{"compound": "bimolecular gas-phase addition step H₂S + WOF₄ → W(OH)(SH)F₄", "method": "ωB97X-D3(BJ)", "d(H–S) of the broken bond in the product [angstrom]": 2.99, "MBO(H···S) for the cleaved bond in the product": 0.00, "length of the new tungsten–sulfur bond in the reaction product [angstrom]": 2.36, "Mayer bond order (MBO) of the newly formed W–S bond in the product": 1.23, "length of the new hydrogen–oxygen bond in the reaction product [angstrom]": 0.96, "Mayer bond order (MBO) of the newly formed H–O bond in the product": 0.92}